DFT results

According to a learned potential, on a structure that the potential relaxed and DFT didn't, Li5Mn5O12 [No. 8] has a volume of the MLFF-optimized structure without DFT optimization of 9.56 Å^3/atom, a ΔE_f with both energy and relaxation from an ML potential instead of DFT of -2.031 eV atom⁻¹ and a MLP-predicted formation energy with respect to competing phases for a structure relaxed by the MLP only, without DFT of 108 meV/atom.
At the DFT (r2SCAN) level, Ba2Ca2As2O [No. 139] shows a crystallographic density D_x of 4.58 g/cc, a formation energy ΔE_cp relative to the most competing phases of -63 meV/atom and a cohesive energy of the solid of 4.37 eV atom⁻¹.
According to DFT (r2SCAN), Zr7Zn2Te2 [No. 44] has a formation energy from the elements of -0.48 eV atom⁻¹.
At the r2SCAN+U level, Sr2MnTeO6 [C2/m] shows a calculated lowest direct bandgap of 1.73 eV.
At the hybrid DFT (HSE06) level, Li2CaMgN2 [No. 122] shows a calculated E_g of 3.34 eV.
According to PBEsol+DMFT at 600 K, paramagnetic, CrPt [No. 194] (kelvin: 600) has a paramagnetic DMFT band gap of 0.0 eV, a long-time local moment from DMFT of 4.1 μ_B and an instantaneous local moment from dynamical mean-field theory of 4.21 μ_B.
According to r2SCANh, Li5CuO3 [Imm2] has a magnetization M of 0.00 μB/atom.
At the hybrid DFT (HSE06) level, BaSrBiSbO6 [No. 216] shows a calculated lowest direct bandgap of 4.08 eV.
At the DFT (r2SCAN) level, FeCoNiSi [No. 216] shows a formation energy from the elements of -0.30 eV atom⁻¹.
At the DFT (r2SCAN) level, Cr5ReB4 [No. 38] shows a K_0 of 300 GPa.
According to DFT (PBE), Ag3MnO4 [No. 218] has an average volume per atom of 14.5 Å^3/atom.
According to DFT (PBE), LiCa2N3 [No. 194] has a crystallographic density D_x of 2.60 g/cc, a formation energy ΔE_cp relative to the most competing phases of -23 meV/atom, a cohesive energy of the solid of 4.13 eV atom⁻¹ and an electronic DOS g(E_F) of 0.28 per eV per atom.
At the DFT (PBE) level, Cs3K2NaSb2 [No. 31] shows a formation energy from the elements of -0.40 eV atom⁻¹.
According to DFT (PBE), BaPd5 [No. 191] has a magnetization M of 0.00 μB/atom.
According to DFT (r2SCAN), NiFeO2(OH)2 [No. 43] has an average volume per atom of 7.8 Å^3/atom.
At the r2SCAN linear response, mean field level, KPdF3 [Pm-3m] (transition: Néel) shows a linear-response MFA antiferromagnetic transition temperature T_N of 1102 K.
At the r2SCAN+D4 level, Ti2RhIrBi2 [P-4m2] shows an average volume per atom of 20.2 Å^3/atom.
According to DFT (PBE), HgCd2I6 [No. 22] has a crystallographic density D_x of 2.65 g/cc, a formation energy ΔE_cp relative to the most competing phases of 16 meV/atom and a cohesive energy of the solid of 1.56 eV atom⁻¹.
At the DFT (PBE) level, Cs2SnSe3 [C2/m] shows a formation energy from the elements of -0.95 eV atom⁻¹.
At the DFT (r2SCAN) level, CaIrPtB2 [F222] shows a shear modulus μ of 53 GPa and a modulus of elasticity in tension of 144 GPa.
At the DFT (r2SCAN) level, Na3ZnNi4O8 [No. 10] (remark: the magnetic order is undecided) shows a magnetization M of 0.00 μB/atom.
According to DFT (PBE), BaBe(BF4)F3 [No. 4] has a magnetization M of 0.00 μB/atom.
At the DFT (r2SCAN) level, dibarium silicide [No. 62] shows a r2SCAN electronic dielectric constant of 17.63.
According to DFT (r2SCAN), SrRuSi [No. 129] has a formation energy from the elements of -0.65 eV atom⁻¹.